Calculated properties

crystal, space group, system, theory, remark, result
bare h-La2O3(0001) slab, -, "reaction La* + 3 HCl(g) + 2 CO(g) → La vacancy holding 3 H + LaCl3(CO)2(g) at a top La atom (originally bonded to 6 O), surface unit cell of 1.20 nm²", RPBE//r2SCAN+rVV10, not checked against measurements; the last uptake includes an O atom's return to its site, energy change of the overall reaction per etched atom -2.27 eV
amorphous phase of In-Ga-Zn-O with 5:1:3 cation stoichiometry, -, "O atom (bonded to 2 Ga and 1 Zn; 3.90 Å from the defect) at interstitial H (charge -1; as H on metal; nearest metals Zn at 1.7 Å, In at 1.9 Å, Zn at 2.5 Å, Ga at 2.9 Å and In at 3.2 Å)", LAK on r2SCAN geometries, such values missed their lab check; a learned potential made the glass; usually not the lowest form at this charge, ¹⁷O quadrupolar coupling constant C_Q 3.17 MHz
wurtzite AlN, -, "titanium dopant on an aluminum site, defect conc. 1E20/cm³, zero charge, 1 unpaired e⁻, directional avg.", HSE06 (partly with r2SCAN force constants) + T-matrix and Boltzmann transport, the same calculation in r2SCAN missed its lab check; leaves out scattering by the defect's spin or reorientation, phononic thermal conductivity kph at 200 K 239 W m-1 K-1
Pd at the Σ13 (431) symmetric tilt grain boundary about [-111] in fcc Cu, -, solute coverage of one atom per 0.98 nm², r2SCAN, this method missed its lab check, min E_seg vs. substitutional solute in bulk Cu (E_seg < 0: segregation favored) -0.33 eV
β-Si3N4(0001) with mixed NH2 (6.0 per nm²) and NH (6.0 per nm²) termination, -, "reaction N-Zr(NEtMe)3* + NH3 → N-Zr(NH2)(NEtMe)2* + HNEtMe (co-reactant's ligand exchange; following N-H* + Zr(NEtMe)4 → N-Zr(NEtMe)3* + HNEtMe; the grafted Zr is bonded to one NH and one NH2 of the surface), surface cell area 1.50 nm²", r2SCAN+rVV10, not checked against measurements, "reactant adsorption energy (negative if bound) -0.69 eV; reaction energy ΔE, separated reactants → separated products 0.22 eV; energy change from the separated reactants to the separated products, at the energetically preferred site found -0.08 eV; product-complex energy relative to the separated reactants (products adsorbed, not yet desorbed) -0.02 eV; desorption energy of the gaseous product 0.24 eV"
Cu2O, Pn-3m, "complex formed by a sodium dopant on a copper site and a sodium dopant on a copper site, charge 0, atom: Na with 4 O at 2.20 to 2.38 Å and 3 Cu at 2.64 to 2.79 Å, part of the defect", r2SCAN, -, Na Bader charge q (ground state) 0.84 e
the reaction HN(CH3)2* → N(CH3)2* + H* on Al-terminated Ni2Al3(10-11), -, -, rev-vdW-DF2, -, "nitrogen-hydrogen distance in the activated complex (bond being broken) 1.52 Å; absolute value of the transition-state imaginary frequency, frozen slab 1206 cm⁻¹; Bader charge on the adsorbate in the transition state (net) -0.91 e; ΔE_ZPE‡ for the forward reaction -0.25 eV"
elementary step Rh(hfac)* + H* → Rh* + Hhfac* on the Rh(100) surface, -, "Hhfac: hexafluoroacetylacetone (enol), hfac: hexafluoroacetylacetonate", harmonic transition-state theory on rev-vdW-DF2, this method missed its lab check on barriers; a bond is so stretched that an adsorbate may be little more than its pieces, "log10(kf/s⁻¹) at 200 °C, per site at unit coverages 1.2; log10(kf/s⁻¹) at 300 °C, per site at unit coverages 3.3; log10(kf/s⁻¹) at 400 °C, per site at unit coverages 4.8"
a shorted capacitor of polar (Pca21) ZrO2 (001) between Ti-ended TiN(111) electrodes, -, "8 cation planes thick, rock-salt TiN strained to fit the film, abrupt single-domain model, polarization counted from cubic fluorite, with 1/2 F added for each outermost cation at its top interface, polarized toward the top interface", LDA on r2SCAN+rVV10 geometries, the same calculation in HSE06 missed its lab check, electron Schottky barrier height with polarization pointing away from the interface 0.70 eV; electron injection barrier at the electrode to which the polarization points 0.69 eV; depth of the valence-band maximum below the electrode Fermi level (P away from the interface) 3.13 eV; Φp (P pointing toward the interface) 3.14 eV
TaN, P-6m2, "vacancy-mediated iron diffusion, Ta-site species + V_Ta pair, chemical-potential range cut off by elemental precipitation or spontaneous vacancies, stability against other compounds not imposed", optB86b-vdW on r2SCAN geometries, the same calculation in r2SCAN missed its lab check; diffusion in real samples may be far faster, "activation energy of diffusion with equilibrium vacancies, Ta-rich 6.44 eV; activation energy of diffusion with equilibrium vacancies, N-rich 3.77 eV"
"Ge(100)-(2×1), with one OH and one H on each dimer, and every OH on the same side of the row", -, "surface O atom (bonded to Ge, and to Hf of the adsorbate; 0.1 Å above the adsorbate-free surface's top heavy atom) beside reacted HfCp(NMe2)3 (turned into C11H24HfN3 (with H from the slab, on O)), coverage 0.78 per nm²", PBEsol ΔSCF on r2SCAN+rVV10 geometries, "its lab check passed, but had no case like this; other products may be lower", "O 1s core ionization energy (relative to the vacuum level of the surface with no adsorbate, calibrated using one experimental peak) 534.61 eV"
clean Ru(0001) surface, -, "one impact of a neutral 50 eV Ar atom, normal incidence, aimed at a point 0.1 Å from the middle of the widest gap between the top atoms, trajectory passing 1.46 Å and 1.58 Å from two topmost Ru atoms, slab at 0 K, at peak force on the projectile", r2SCAN+rVV10 on r2SCAN geometries, "not checked against measurements; one trajectory, not a mean", system potential energy measured from that of the unperturbed target and the free projectile 24.81 eV
initially clean ZrN(100) after adsorption of 1.2 Cl atoms per nm², -, surface unit cell of 0.84 nm², r2SCAN+rVV10, -, mean Bader charge of added Cl bonded to 1 Zr -0.76 e; mean length of the Cl-Zr bonds formed by added Cl with Zr coordination number 1 2.484 Å
orthorhombic (Pca2_1) Hf0.5Zr0.5O2(111) ferroelectric capacitor with Ru(0001) electrodes at zero bias, -, "thickness 6 cation planes, ordered alloy, hcp Ru electrodes strained onto the film, abrupt single-domain, P with respect to cubic fluorite, top interface with its first electrode layer replaced by Nb, P directed toward the top", TASK on r2SCAN+rVV10 geometries, not checked against measurements; the film became distorted at an interface, top-interface electron barrier change from the unmodified interface -0.91 eV
Co, P6_3/mmc, "free-standing wire, 1.19 nm across and running along [10-10],, 46 atoms/cell", PBEsol, -, fraction of bulk bonds broken in the ideal cut (bond cutoff 2.92 Å) 20 %; fraction of atoms with CN < CN_bulk in the ideal bulk-truncated structure 61 %
"near-interface V_Ga, fully strained (pseudomorphic) Al0.25Ga0.75N on GaN(0001)", -, "4.2 Å into GaN from interface 2, N-face GaN (000-1) / Al0.25Ga0.75N, 4-fold N coordination", HSE06, one site in one model; the defect moves or rebonds away from this site; a broken-symmetry spin state; this method missed its lab check, "effective correlation energy U (negative for negative-U behavior), charge state +1 -0.23 eV"
α-Al2O3, R-3c, "C on Al's site next to C on O's site, charge 0, spin 1/2, about C1 symmetry, nucleus: Al with 5 O at 1.84 to 2.00 Å and 1 C at 2.06 Å, 2.06 Å from the atom with the most spin", HSE06, the isotropic part lacks core polarization, a_iso(²⁷Al) 58.0 MHz; ²⁷Al anisotropic hyperfine constant b (A∥ = a + 2b) 8.78 MHz
"thermal ALD of NiAl on Al-terminated NiAl(100) from Ni(CH2CHCH2)Cp, then AlH3(N(CH3)3)", -, "doses: 10 Pa for 2 s then 100 Pa for 10 s, with 5 s purges", a mean-field microkinetic model on r2SCAN+rVV10//rev-vdW-DF2 (worse than guessing on published processes), "this model missed its lab check; growth from the precursor alone may be false; the precursor already loosens a ligand as it lands; the model has no sink for the precursor's carbon, so any that stays limits growth; saturation is unsure, as dense layers rebuild the surface; the cycles deposit an excess of the co-reactant's metal, off the film's composition, with solid AlN favoured; the co-reactant alone keeps depositing its own metal", net Al loading per cycle at T = 400 °C 650000 atoms/nm²; net Ni loading per cycle at T = 400 °C 1.1 atoms/nm²
ordered Ga0.75Al0.25P, P-43m, "nitrogen interstitial, atomically ordered alloy", r2SCAN with HSE06 band edges, a lower state may be missing, "zero-phonon line for hole capture in charge state -1 1.27 eV; reorganisation energy λ for hole capture by a centre of charge -1 0.44 eV; average phonon energy for hole capture in charge state -1 49 meV; S (Huang–Rhys, lower bound) for h⁺ capture at q = -1 9.0; ΔEb (classical, nonradiative hole capture, q = -1) 0.39 eV; free-to-bound emission linewidth at room temperature (hole capture in charge state -1) 0.40 eV"
α-cristobalite SiO2(101) surface with 4.9 single silanols/nm², -, "etch step (*O)3SiBr + HF(g) → (*O)3SiF + HBr(g) (HF replacing Br), 1.63 nm² supercell", HSE06-D3(BJ)//r2SCAN+rVV10 with a ωB97M-V cluster correction, r2SCAN+rVV10 missed its lab check on barriers, reaction barrier measured from the adsorbed initial state 1.74 eV
2-atom Sn cluster on the bare RuAl(110) surface, -, "minimum-energy configuration found, non-reacted with the surface", PBEsol, the same calculation in r2SCAN+rVV10 missed its lab check; the program warned about an electronic state, cluster binding energy per atom with respect to atoms in vacuum (> 0 if bound) 4.70 eV
amorphous InGaZnO4 with one added Ni atom, -, "net charge +2, mean of the cells", r2SCAN+rVV10 on r2SCAN geometries, not checked against measurements; a learned potential made the glass, overall barrier to travel 10 Å from the most stable position 2.15 eV
non-crystalline InGaZnO4 formed by cooling at 3 kelvin per picosecond, -, hydroxyl's O at interstitial H (charge +1), LAK ΔSCF on r2SCAN geometries, "a learned potential made the glass; without the cell's charged background, about 0.2 eV higher per unit of positive charge; some sites include a lasting rearrangement of the glass", "mean shift in O 1s core-electron binding energy (ΔCEBE) across 33 sites, measured from the oxygen average in the defect-free film 1.39 eV; O 1s BE shift vs. the defect-free film's O mean (lowest of 33 sites) 0.85 eV; Eb(O 1s, highest of 33 sites) − Eb(O 1s, defect-free film mean) 1.93 eV; site-averaged O 1s CLS in 2-fold indium coordination (3 sites, site BE minus mean O BE in the defect-free film) 1.26 eV; chemical shift of the O 1s binding energy with respect to its average in the defect-free film, averaged over the 5 O atoms bound to 2 In and 1 Zn 1.67 eV; chemical shift of the O 1s binding energy with respect to its average in the defect-free film, averaged over the 4 O atoms bound to 1 In and 1 Ga 1.20 eV"
gaseous TeCl(OSiMe3)⁺, -, "doublet, cation of: chloro(trimethylsiloxo)tellurium", ωB97X-D3(BJ), -, Te–Cl interatomic distance 2.253 Å; Te–O interatomic distance 1.828 Å; bond angle ∠(Cl–Te–O) 103 °